Simulation summary

crystal & space group & method & result \\
\hline
ordered Sn₀.₃Si₀.₇ & R3m & DFT-r2SCAN & VRH shear modulus G 47.97 GPa; aggregate Young's modulus Y (VRH) 118.1 GPa; second-order elastic constant C11 140.8 GPa; second-order elastic constant C12 41.42 GPa; second-order elastic constant C13 33.54 GPa; second-order elastic constant C33 159.6 GPa \\
CaAgTeI & R-3m & PET-OMat-S+D3(BJ) (machine-learned potential) & VRH shear modulus G 10.66 GPa; aggregate Young's modulus Y (VRH) 27.98 GPa; second-order elastic constant C11 48.31 GPa; second-order elastic constant C12 22.29 GPa; second-order elastic constant C13 15.01 GPa; second-order elastic constant C33 30.95 GPa \\
Li2TlP & Fm-3m & MACE-MPA-0 (machine-learned potential) & VRH shear modulus G 6.02 GPa; aggregate Young's modulus Y (VRH) 17.32 GPa; second-order elastic constant C11 75.90 GPa; second-order elastic constant C12 33.60 GPa; second-order elastic constant C44 1.64 GPa; Poisson's ratio from the Hill-averaged bulk and shear moduli 0.440 \\
Sc₂AlN₃ & P2₁/m & PET-OMAD-S (machine-learned potential) & VRH shear modulus G 152.8 GPa; aggregate Young's modulus Y (VRH) 370.6 GPa; Poisson's ratio from the Hill-averaged bulk and shear moduli 0.213; longitudinal wave velocity of the polycrystalline aggregate 9.865 km/s; transverse sound velocity vt of the polycrystalline aggregate 5.960 km/s; ΘD (elastic) 903.8 K \\